First-principles data

Crystal  System  Functional  Remark  Core-level Hf 4f7/2 binding energy (from the vacuum level of the adsorbate-free surface, calibrated to one measured line) [eV]
a-HfO₂ with F coverage of 6.7 nm⁻²  surface Hf atom (bonded to 5 O and F, and to N of the adsorbate; 3.3 Å below the adsorbate-free surface's top heavy atom) beside intact adsorbed pyridine, adsorbed at a surface density of 0.84 × 10¹⁴ per cm²  PBEsol ΔSCF on r2SCAN+rVV10 geometries  its lab check passed, but had no case like this; one small patch, and a learned potential made the glass; the surface is metastable, as it has a lower form; its calibration, in a metal, may not carry over; less sure for a transition metal in a compound  22.18